First-principles data

BiAs<sub>3</sub>SeTe<sub>5</sub> in Cm, No. 8 / PET-MAD-S 1.6+D3(BJ) (machine-learned potential) / arithmetic mean of the Voigt and Reuss shear moduli: 13.77 GPa / VRH-averaged elastic modulus E: 34.90 GPa / largest normal-mode wavenumber at the simulation cell's Brillouin-zone center: 214.7 cm⁻¹ / Poisson's ratio (Hill): 0.267
BiSbSTe<sub>2</sub> in R3m, No. 160, two-dimensional structure, layer count 2 / PBE+D3(BJ) / mean nearest-neighbor separation: 2.929 Å / thickness d from the bottommost to the topmost atom: 16.94 Å / average interlayer spacing: 9.731 Å
Ti<sub>2</sub>SrBaO<sub>6</sub> in Fm-3m, No. 225 / revPBE (remark: doubtful: it includes the strain energy of another functional's geometry) / formation energy referenced to the Pm-3m phases of SrTiO<sub>3</sub> and BaTiO<sub>3</sub>: 5.718 meV atom⁻¹
(110)-oriented B2 RuHf surface in Pm-3m, No. 221, thickness t = 13.6 Å / LDA / average DOS within approximately ±0.2 eV of the Fermi level: 0.539 states/eV per atom
zinc-blende SiGe in F-43m, (110) surface, 17.7 Å film, hydrogen-capped / LDA / CBM depth below vacuum: 3.8 eV
wurtzite MgTe / PBE / calculated widest band gap in the vicinity of the Fermi level: 2.647 eV / calculated HOMO-LUMO energy gap ΔE<sub>HL</sub>: 2.647 eV; vs measured: band gap = 3.49 eV (β, wurtzite, direct)
(001)-oriented PdPtSe<sub>4</sub> surface in P2<sub>1</sub>/c, No. 14, thickness t = 11.8 Å / HSE06@PBE / calculated direct band gap: 1.033 eV
Mg<sub>2</sub>TeSe in P-4m2, No. 115, Br-on-Te substitution, 1 of 8 replaced / HSE06 / calculated HOMO-LUMO energy gap ΔE<sub>HL</sub>: 0.000 eV / total spin magnetic moment of the cell: 1 Bohr magnetons / maximum spin magnetic moment on a single atom: 0.013 Bohr magnetons
Sb<sub>2</sub>STe<sub>2</sub>, neutral S monovacancy in a sheet, 35-atom simulation cell / PBEsol (remark: doubtful) / ionization energy: 5.0 eV
(11-20)-oriented AlGaInAs<sub>3</sub> surface in P3m1, No. 156, thickness t = 6.2 Å / PBEsol / ionization energy: 5.1 eV
(11-20)-oriented AlGaSb<sub>2</sub> surface in P3m1, No. 156, thickness t = 4.4 Å / BLYP+D3 / specific surface energy: 0.5 J/m^2
Ga<sub>2</sub>TeSe in P-3m1, No. 164 / r2SCAN+D3(BJ) / hole effective mass m<sub>h</sub>* harmonically averaged over directions: 0.205 m_0
Ga<sub>3</sub>AsSb<sub>2</sub> in P3m1, No. 156 / PBEsol (remark: doubtful) / average DOS within approximately ±0.2 eV of the Fermi level: 0.031 states/eV per atom
YH<sub>2</sub>F in P6/mmm, No. 191 / SevenNet-l3i5 (machine-learned potential) / cell volume per atom: 14 Å3/atom
diamond-cubic Ge in Fd-3m, (111) surface, 9.8 Å film, hydrogen-capped / WC (remark: doubtful: it includes the strain energy of another functional's geometry) / excess energy per unit surface area vs. the bulk and free H<sub>2</sub> molecules: 0.334 J/m^2
(110)-oriented Mo<sub>2</sub>W<sub>5</sub> surface in C2/m, No. 12, thickness t = 12.9 Å / MS2 (remark: doubtful: it includes the strain energy of another functional's geometry) / specific surface energy: 3.8 J/m^2
GaAl4Sb5 in Imm2 / rev-vdW-DF2 (remark: doubtful: it includes the strain energy of another functional's geometry) / formation enthalpy: -0.2 eV atom⁻¹
(001)-oriented Cu<sub>2</sub>Co<sub>3</sub> surface in Immm, No. 71, thickness t = 18.2 Å / EAM (force field) / specific surface energy: 2.3 J/m^2
InAlN<sub>2</sub> in P-4m2, No. 115 / r²SCAN / largest normal-mode wavenumber at the simulation cell's Brillouin-zone center: 664.4 cm⁻¹ / formation energy referenced to the F-43m phases of InN and AlN: 63.92 meV atom⁻¹
PtNiAl2 in I4/mmm / r²SCAN / calculated band gap: 0.0 eV
CoLiAs in P4/nmm, No. 129, neutral As on the Co site, 24 atoms per supercell, pure elements as reference / LDA (remark: doubtful: it includes the strain energy of another functional's geometry) / formation enthalpy: 1.6 eV
Al2PAs in R3m, neutral Al vacancy (next to 4 P), 32-atom cell / PBE+D3(BJ) (remark: doubtful: the cell, or its vacuum, may be too small for this result) / calculated widest band gap in the vicinity of the Fermi level: 1.090 eV / calculated HOMO-LUMO energy gap ΔE<sub>HL</sub>: 0.018 eV
AlGa<sub>3</sub>As<sub>4</sub> in Cm, No. 8 / HSE06@PBE / calculated band gap: 1.1 eV; vs measured: Ga0.75Al0.25As (alloy, F-43m): band gap = 1.81 eV (film, 300 K, direct, reflectivity)
rutile SnO<sub>2</sub>, neutral Sn monovacancy, 24-site supercell, μ_O at the O-rich limit / PBEsol / formation enthalpy: 7.2 eV